We ran hybrid DFT (HSE06) on Ti2TaMoNb2C6 (C2) (-1% biaxial strain in the (001) plane) and found that its mean density of states in a window of roughly ±0.4 eV centred on E_F is 0.249 states/eV per atom, its energy difference ΔE with respect to the unstrained lattice is 4.523 meV atom⁻¹ and its mean in-plane stress σ_∥ (positive = tensile) is -7.014 GPa.
We ran DFT (r2SCAN) on ordered Cd0.2Hg0.2Zn0.6Te (R3m, #160) (remark: without LO-TO splitting) and found that its highest-frequency Γ mode without LO–TO splitting is 192 cm-1.